Computed values

Compound & Space group & Case & Functional & Remark & Result \\
\hline
hexagonal HgTaSe$_{2}$ & No. 187 & - & r²SCAN+rVV10 & the magnetic order is undecided & highest magnetic moment on any atom 0.35 μ_B; magnetization 0.09 T; absolute value of the spin polarization at E$_{F}$ 28 %; min(E$_{non}$-FM) − E$_{FM}$ 2 meV per magnetic atom \\
orthorhombic Li$_{2}$Ga & No. 63 & - & r2SCAN & - & width of the hyperbolic energy window 0.00 eV; C* (CIE L*C*h) 6; lightness L* 78; red–green coordinate a* -5; colour coordinate b* 3; minimum plasma energy over polarizations 3.23 eV \\
TiTaC2 & R-3m & spin-orbit: if heavy & the bands' velocities (r²SCAN, with PBEsol's spin-orbit correction) & - & plasma frequency (r2SCAN, with any SOC correction) 6.33 eV \\
Ba3CdCo2O6 & C2 & temperature: 300 & r²SCAN+U & without scattering by spins & lattice thermal conductivity along the most conductive direction at 300 K (BTE, r2SCAN+U) 2.01 W/(m K); average κ$_{L}$ at 300 K without isotope scattering (r2SCAN+U, phonon BTE) 1.75 W/(m K); r2SCAN+U phonon thermal conductivity in the a direction at 300 K from Boltzmann transport theory 1.82 W/(m K); lattice thermal conductivity along the b axis at 300 K (BTE, r2SCAN+U) 1.47 W/(m K); c-axis lattice thermal conductivity at 300 K from the Boltzmann transport equation with r2SCAN+U 1.95 W/(m K) \\